Simulation summary

r2SCAN meta-GGA predicts that NaAu3O4 (Pm-3n) has a ρ_calc of 10.82 g/cm3, an E_compound − E_competing phases of 32 meV atom⁻¹, a cohesive energy (E_coh) of 3.32 eV atom⁻¹ and a Fermi-level density of states of 0.33 per eV per atom.
r2SCAN meta-GGA gives Cu7Ge (Fm-3m) a mean atomic volume of 11.9 A^3/atom.
r2SCAN+U predicts that NiGeO2 (P2_1/c) has a total magnetic moment per atom of 0.00 μB/atom.
r2SCAN meta-GGA predicts that Li2BaSiTe4 (I-42m) has a formation energy of -1.06 eV atom⁻¹.
PBEsol+DMFT at 600 K, paramagnetic predicts that Sr2IrN2 (I4/mmm) has a DMFT mass enhancement 1/Z of 1.24, a DMFT electronic specific heat coefficient per formula unit of 13.3 mJ/(mol K²), a DMFT instantaneous local magnetic moment of 1.301 μ_B, a long-lived local magnetic moment (DMFT) of 0.29 μ_B and an energy gap from paramagnetic DMFT of 0.0 eV.
r2SCAN+rVV10 gives Rb2Th2Te5 (Cmce) a mean atomic volume of 37.1 A^3/atom.
an optimally tuned hybrid (PBE-based) predicts that Ag2Ga2Te3S (C2) has an optimally tuned short-range exact-exchange fraction of 29.8 % and a Wannier spread Ω of the orbital used for tuning of 3.21 Å².
AFQMC on cohesion (with the RPA's size correction) predicts that BaAuO2 (C2/m) has an AFQMC cohesive energy of 4.33 eV atom⁻¹ and a ratio of the correlation contribution to the total cohesive energy of 52.7 %.
PBEsol+DMFT at 600 K with a fixed double counting gives Co2CuGe2 (Pmma) a proportion of states on the magnetic ions at the poorer edge of the DMFT band gap, defined as 0 if the gap is absent or set by a broad band of 0.00 %.
r2SCAN meta-GGA gives NaPtPb2 (Cmcm) a mean atomic volume of 24.9 A^3/atom.
r2SCAN meta-GGA predicts that the (30-31) face of Co3Si (P6_3/mmc) has a specific surface energy of 2.02 J/m^2.
r2SCAN meta-GGA gives the (110) face of Ca3BN3 (P4/mmm) an ionization potential of 2.76 eV.
HSE06 hybrid DFT gives Sr2Ga2O5 (Ima2) a calculated Eg of 3.43 eV.
r2SCAN meta-GGA predicts that the (110) face of LiMn2O4 (I4_1/amd) has a specific surface energy of 0.59 J/m^2.
r2SCAN meta-GGA gives the (100) face of Sr2BN2Cl (Pnma) a specific surface energy of 0.34 J/m^2.
r2SCAN meta-GGA predicts that V5Te4 (C2/m) (non-spin-polarized) has a mean atomic volume of 20.8 A^3/atom.
r2SCAN meta-GGA predicts that the (131) face of MnPt5 (Cmmm) has a work function φ of 5.34 eV.
HSE06 hybrid DFT gives Li6Zr2O7 (C2/c) a calculated direct gap Eg^dir of 5.80 eV, a ρ_calc of 3.60 g/cm3 and an E_compound − E_competing phases of -14 meV atom⁻¹.
r2SCAN meta-GGA predicts that PdBe5 (F-43m) has a ρ_calc of 4.72 g/cm3, an E_compound − E_competing phases of -54 meV atom⁻¹, a cohesive energy (E_coh) of 4.17 eV atom⁻¹ and a Fermi-level density of states of 0.15 per eV per atom. In the lab, PdBe5 (phase not stated) shows a density of 4.67 g/cm³ (X-ray density).
r2SCAN+U predicts that MnV2TeO7 (P-1) has a formation energy of -2.10 eV atom⁻¹.
r2SCAN meta-GGA gives MnPd6Zn5 (Cmmm) a formation energy of -0.58 eV atom⁻¹.
r2SCAN meta-GGA predicts that the (11-1) surface of ScIrO4 (P2/c) has a work function φ of 5.64 eV.
r2SCAN+rVV10 predicts that the (11-1) face of C11H15BF2 (P-1) has a specific surface energy of 0.16 J/m^2.
r2SCAN meta-GGA gives B1 LaBi a mean atomic volume of 37.0 A^3/atom.